Computed values

Compound, Symmetry, System, Theory, Remark, Result
ScInAl2O6, "R3, #146", "Zn_Al defect (site 1 of 2), sublattice concentration 1/8", DFT-PBE, -, net μ_spin per cell 1 Bohr magnetons; largest atomic spin magnetic moment 0.100 Bohr magnetons
chalcopyrite CuAlS2, I-42d, "neutral Al-on-Cu antisite, 32-atom cell", DFT-PBEsol, doubtful, net μ_spin per cell 0.195 Bohr magnetons; largest atomic spin magnetic moment 0.002 Bohr magnetons
Al7P2As5, "R3m, #160", "Sn_As defect (site 4 of 5), sublattice concentration 1/15", PBE+D3(BJ), "doubtful: the moment doesn't fit the electron count, so bands are partly filled on this k-mesh", net μ_spin per cell 0.556 Bohr magnetons; largest atomic spin magnetic moment 0.167 Bohr magnetons
cubic AlP, -, "neutral Al_P defect, calculated in a cell of 32 atoms", DFT-PBEsol, -, net μ_spin per cell 2 Bohr magnetons; largest atomic spin magnetic moment 0.202 Bohr magnetons
ordered WS0.75Se1.25, "P3m1, #156", "Cl_Se defect (site 3 of 5), sublattice concentration 1/15", rev-vdW-DF2, doubtful, net μ_spin per cell 0.107 Bohr magnetons; largest atomic spin magnetic moment 0.017 Bohr magnetons
Mg7Ti, "P-6m2, #187", "Li_Mg defect (site 1 of 3), sublattice concentration 1/21", BLYP, doubtful, net μ_spin per cell 4.802 Bohr magnetons
Na2FeCoF6, "C2/m, #12", "neutral Vac_F defect (next to 2 Co), calculated in a cell of 30 atoms", AM05, -, net μ_spin per cell 20 Bohr magnetons; largest atomic spin magnetic moment 3.724 Bohr magnetons
GeSc4Te7, P-3m1, "neutral Sc vacancy (site 2 of 2), 36-atom cell", DFT (LDA), "doubtful: the moment doesn't fit the electron count, so bands are partly filled on this k-mesh", net μ_spin per cell 0.748 Bohr magnetons; largest atomic spin magnetic moment 0.203 Bohr magnetons
SbBN2, "P-3m1, #164", "neutral Vac_Sb defect, calculated in a cell of 32 atoms", SCAN, doubtful, net μ_spin per cell 3 Bohr magnetons
In8O11N, "P1, #1", intermediate pair, r2SCAN+rVV10, -, net μ_spin per cell 2 Bohr magnetons; largest atomic spin magnetic moment 0.674 Bohr magnetons
Mg3SeTe2, "I-4m2, #119", "neutral Vac_Mg defect (next to 4 Te), calculated in a cell of 30 atoms", DFT-r2SCAN, -, net μ_spin per cell 2 Bohr magnetons; largest atomic spin magnetic moment 0.237 Bohr magnetons
ordered In0.25Ga0.75N, "P3m1, #156", "neutral Vac_Ga defect (site 3 of 3), calculated in a cell of 32 atoms", DFT-PBEsol, "doubtful: the moment doesn't fit the electron count, so bands are partly filled on this k-mesh", net μ_spin per cell 2.452 Bohr magnetons; largest atomic spin magnetic moment 0.418 Bohr magnetons
BaTiO3, Pm, "neutral Ti vacancy, 30-atom cell", DFT-PBE, doubtful, net μ_spin per cell 4 Bohr magnetons
LiHS, "Pmc21, #26", "neutral Vac_H defect (site 2 of 2), calculated in a cell of 24 atoms", DFT (LDA), -, net μ_spin per cell 1 Bohr magnetons; largest atomic spin magnetic moment 0.319 Bohr magnetons
LiNbO3-type MnSnO3, -, "Ge_Sn defect, sublattice concentration 1/8", DFT-HSE06, -, net μ_spin per cell 0.000 Bohr magnetons; largest atomic spin magnetic moment 4.142 Bohr magnetons
half-Heusler YNiBi, F-43m, "neutral Ni-on-Y antisite, 24-atom cell", DFT-PBEsol, "doubtful: the moment doesn't fit the electron count, so bands are partly filled on this k-mesh", net μ_spin per cell 1.593 Bohr magnetons; largest atomic spin magnetic moment 0.807 Bohr magnetons
YScInN3, "Cmmm, #65", "neutral Vac_Y defect (site 2 of 2), calculated in a cell of 24 atoms", DFT-PBE, doubtful, net μ_spin per cell 0.927 Bohr magnetons; largest atomic spin magnetic moment 0.073 Bohr magnetons
KRbSn2O3, "R-3m, #166", "neutral Vac_Sn defect, calculated in a cell of 28 atoms", DFT-PBEsol, "doubtful: the moment doesn't fit the electron count, so bands are partly filled on this k-mesh", net μ_spin per cell 1.005 Bohr magnetons; largest atomic spin magnetic moment 0.063 Bohr magnetons
hexagonal Na3Bi, "P63/mmc, #194", "neutral Vac_Na defect (9-fold site), calculated in a cell of 24 atoms", HSEsol, doubtful, net μ_spin per cell 0.000 Bohr magnetons; largest atomic spin magnetic moment 0.000 Bohr magnetons
rock-salt BaS, Fm-3m, "La substituting for Ba, 6.25% La", DFT-r2SCAN, doubtful, net μ_spin per cell 0.151 Bohr magnetons; largest atomic spin magnetic moment 0.012 Bohr magnetons
Pb4S2SeTe, "P2/m, #10", "neutral Pb_S defect (site 1 of 2), calculated in a cell of 32 atoms", DFT-r2SCAN, -, net μ_spin per cell 2 Bohr magnetons; largest atomic spin magnetic moment 0.412 Bohr magnetons
GeSi2N4, "Cc, #9", "neutral N_Ge defect, calculated in a cell of 28 atoms", DFT-PBE, -, net μ_spin per cell 1 Bohr magnetons; largest atomic spin magnetic moment 0.241 Bohr magnetons
Si5GeN8, Pm, "neutral Si vacancy (site 2 of 5), 28-atom cell", DFT-r2SCAN, -, net μ_spin per cell 4 Bohr magnetons
KNO3, R3m, "Sr substituting for K, 1 in 7", DFT-PBEsol, doubtful, net μ_spin per cell 0.439 Bohr magnetons; largest atomic spin magnetic moment 0.057 Bohr magnetons
La3YO6, "Pm, #6", "F_O defect (site 1 of 6), x_F = 16.7%", optB88-vdW, -, net μ_spin per cell 1 Bohr magnetons; largest atomic spin magnetic moment 0.416 Bohr magnetons
ordered In0.5Al1.5O3, "R3, #146", "neutral Vac_Al defect (site 2 of 3), calculated in a cell of 40 atoms", DFT-PBEsol, -, net μ_spin per cell 3 Bohr magnetons; largest atomic spin magnetic moment 0.231 Bohr magnetons
GeSSe, "Cc, #9", "Ga_Ge defect, x_Ga = 25%", PBE+D3, -, net μ_spin per cell 0.917 Bohr magnetons; largest atomic spin magnetic moment 0.364 Bohr magnetons
InSb, "P3m1, #156", "neutral Vac_Sb defect, calculated in a cell of 36 atoms", DFT (LDA), doubtful, net μ_spin per cell 0.002 Bohr magnetons; largest atomic spin magnetic moment 0.000 Bohr magnetons
SnGeSi2O8, "Cmm2, #35", "H_O defect (next to 1 Ge, 1 Si and 1 Sn), x_H = 6.25%", DFT-PBEsol, doubtful, net μ_spin per cell 0.117 Bohr magnetons; largest atomic spin magnetic moment 0.030 Bohr magnetons
ordered In0.5Ga1.5S3, "R3, #146", "Ge_In defect, sublattice concentration 1/4", DFT-PBEsol, doubtful, net μ_spin per cell 0.000 Bohr magnetons; largest atomic spin magnetic moment 0.000 Bohr magnetons
HfZrSnSe6, P3m1, "neutral Sn vacancy, 36-atom cell", DFT-PBE, "doubtful: the moment doesn't fit the electron count, so bands are partly filled on this k-mesh", net μ_spin per cell 3.778 Bohr magnetons; largest atomic spin magnetic moment 0.620 Bohr magnetons
trigonal Cs3Sb2Br9, "P-3m1, #164", "Ge_Sb defect, sublattice concentration 1/4", DFT-PBE, "doubtful: the moment doesn't fit the electron count, so bands are partly filled on this k-mesh", net μ_spin per cell 0.556 Bohr magnetons; largest atomic spin magnetic moment 0.077 Bohr magnetons